DFT results

According to r²SCAN+rVV10, the reaction Hacac → acac* + H* (by O-H scission, opening one of the surface's Si-O bonds; Hacac = acetylacetone (enol)) on methylated a-SiO2 representing SiOCH, with surface densities of 2.8 nm⁻² for Si-CH3 and 1.4 nm⁻² for OH (simulation cell cross-section 1.45 nm²) (remark: one patch of a glass that a learned potential made; the slab may have a lower form) has a net Bader charge of the reacting Si atom at the TS of 3.35 e and a net Bader charge of the reacting H atom at the TS of 0.68 e.
According to r²SCAN+rVV10, the reaction C2F3O2* + H2O → CF3COOH + OH* at a full inhibitor layer of CF3COOH (bound by CF3COOH + NH2* → C2O2F3* + NH3; 3.4 per nm²) on a-Si3N4 with 4.3 NH2/nm² and 4.3 NH/nm² (simulation cell cross-section 1.16 nm²) (remark: one patch of a glass that a learned potential made; the slab has a lower form) has a net Bader charge of the reacting Si atom at the TS of 3.21 e and a net Bader charge of the reacting H atom at the TS of 0.65 e.
At the r²SCAN+rVV10 level, the reaction C3H8(g) → CH(CH3)2* + H* (dissociative adsorption; CH(CH3)2 goes to the Si atom and H to the C atom) at an atom of a step's edge and a top atom bonded to it (bare Si and bare C) on bilayer-stepped 4H-SiC(000-1), otherwise H-saturated (periodic surface cell, 2.62 nm²) shows a net Bader charge of the reacting Si atom at the saddle point of 2.77 e and a net Bader charge of the reacting H atom at the saddle point of 0.13 e.
At the r²SCAN+rVV10 level, the reaction Si(OH)(OtBu)3 → Si(OH)(OtBu)2* + OtBu* (Si(OH)(OtBu)3 = tris(tert-butoxy)(hydroxy)silane) on Ru(0001) (clean surface) (simulation cell cross-section 1.01 nm²) (remark: crowded by its periodic images) shows a net Bader charge of the reacting Si atom at the TS of 2.51 e and a net Bader charge of the reacting O atom at the TS of -1.18 e.
At the r²SCAN+rVV10 level, the reaction HfCl4 → HfCl3* + Cl* on CoSi2(111) (bare, Si-Co-Si termination) (simulation cell cross-section 1.10 nm²) (remark: an unconfirmed saddle) shows a net Bader charge of the reacting Si atom at the TS of 0.87 e, a net Bader charge of the reacting Hf atom at the TS of 2.24 e and a net Bader charge of the reacting Cl atom at the TS of -0.73 e.